Simulation summary

- amorphous oxide of In and Ga in the atomic ratio 1:5, O atom (bonded to 1 In and 2 Ga; 2.72 Å from the defect) at interstitial H (charge -1; as H on metal; nearest metals Ga at 1.5 Å, Ga at 2.2 Å, Ga at 2.6 Å, Ga at 3.2 Å and Ga at 3.3 Å): r²SCAN (remark: such values missed their lab check; a learned potential made the glass; usually not the lowest form at this charge) electric quadrupole coupling constant C_Q of the O-17 nucleus 6.20 MHz, asymmetry parameter of the nuclear quadrupole interaction 0.46
- Pt(cyclo[CH2CH2CHCHCH2CHCHCH])(CH3)2 on Pt(111): rev-vdW-DF2 (remark: this method missed its lab check; an adsorbate's ring lies on the surface, and has nearly left its metal) E_f [reference phases: Pt(s), CH4(g), H2(g)] 7.81 eV
- wurtzite GaN with Li on 4.17% of the cation sites and Si on 8.33% of the cation sites, stress-free, one quasi-random Ga42Si4Li2N48 cell, uniform polarization reversal through the layered hexagonal structure: LDA (remark: not checked against measurements) polarization reversal barrier 456.1 meV per formula unit, total energy change on polarization reversal with the dopant configuration frozen -2.2 meV per formula unit, half the switched polarization along c 137.9 μC/cm2
- La- and Cl-doped o-ZrO2 (Pca2₁), La on 3.12% of cation sites and Cl on 1.56% of anion sites, 0 GPa, one Zr31LaO63Cl quasirandom supercell, spatially uniform +P to −P switching, cross-plane oxygen motion through Pbcm: GGA-PBEsol (remark: not checked against measurements) polarization reversal barrier 130.3 meV per formula unit, total energy change on polarization reversal with the dopant configuration frozen 17.1 meV per formula unit, half the switched polarization along c 63.9 μC/cm2